BaSrPt2Al2 (Pmm2), 1/1 superlattice / r²SCAN / average DOS within approximately ±0.4 eV of the Fermi level: 0.642 states/eV per atom
IrPt (R-3m), 1/1 superlattice / PW91 / average DOS within approximately ±0.4 eV of the Fermi level: 1.374 states/eV per atom
TiVSiGe (Pmmn), 1 + 1 superlattice / r²SCAN / average DOS within approximately ±0.4 eV of the Fermi level: 0.558 states/eV per atom
PtRuNi2Si4 (Pm) / PBEsol / average DOS within approximately ±0.4 eV of the Fermi level: 0.304 states/eV per atom
HfScN2 (P4/nmm), 4/4 superlattice / LDA / average DOS within approximately ±0.4 eV of the Fermi level: 0.196 states/eV per atom
SrCo2As2 (I4/mmm) / LDA / average DOS within approximately ±0.4 eV of the Fermi level: 0.802 states/eV per atom / spin polarisation near the Fermi level: 10.62 % / maximum local spin moment: 0.456 Bohr magnetons
VNbAsP (Imm2) / PBE / average DOS within approximately ±0.4 eV of the Fermi level: 0.419 states/eV per atom
Fe2CoAu (Pmmm) / PBEsol / average DOS within approximately ±0.4 eV of the Fermi level: 0.852 states/eV per atom / spin polarisation near the Fermi level: -54.22 % / maximum local spin moment: 2.675 Bohr magnetons
HfZrNb2S8 (P2/m) / LDA / average DOS within approximately ±0.4 eV of the Fermi level: 0.391 states/eV per atom
BiFeO3 (bismuth iron oxide) (R3c) / PBEsol (remark: not the ground state; doubtful) / average DOS within approximately ±0.4 eV of the Fermi level: 0.602 states/eV per atom
Ir (iridium) / PBEsol (remark: doubtful) / average DOS within approximately ±0.4 eV of the Fermi level: 1.000 states/eV per atom
NbC (niobium(IV) carbide) (P-6m2) / r²SCAN / average DOS within approximately ±0.4 eV of the Fermi level: 0.715 states/eV per atom
TiCuNiAl (P4mm) / PBE / average DOS within approximately ±0.4 eV of the Fermi level: 0.801 states/eV per atom / spin polarisation near the Fermi level: 9.26 % / maximum local spin moment: 0.364 Bohr magnetons
BaSrNbTiO6 (P4/mmm), 2/2 superlattice / r²SCAN (remark: doubtful: the k-mesh, or the interpolation on it, may be too coarse) / average DOS within approximately ±0.4 eV of the Fermi level: 0.206 states/eV per atom
LiAg3 (I4/mmm) / PBEsol / average DOS within approximately ±0.4 eV of the Fermi level: 0.279 states/eV per atom
FeMnB2 (Pmc21) / PBEsol / average DOS within approximately ±0.4 eV of the Fermi level: 0.596 states/eV per atom / spin polarisation near the Fermi level: -39.67 % / maximum local spin moment: 1.685 Bohr magnetons